Calculated properties

When Cr3Ir7 in P21/m is calculated with DFT-r2SCAN, the calculated Eg is 0.00 eV.